First-principles data

MACE-MPA-0 (machine-learned potential) predicts that ordered Hf0.5Ti0.5O2 [I-4m2] has a TiO2–HfO2 mixing energy (I41/amd endmembers as reference) of 13.64 meV per atom.